Formula & Space group & Functional & Remark & Energy of mixing from TiSe and ZrSe in the Pnma structure [meV/atom] \\
\hline
ordered Zr$_{0.75}$Ti$_{0.25}$Se & No. 43 & PET-MAD-S 1.6 (machine-learned potential) & doubtful: the cells may differ in a second way, such as a distortion that only some of them made, so their differences needn't come from the stated change & 33.13 \\